Computed values

C12H11NO3 (Pc) | DFT (r2SCAN) | non-SOC r2SCAN band gap 3.32 eV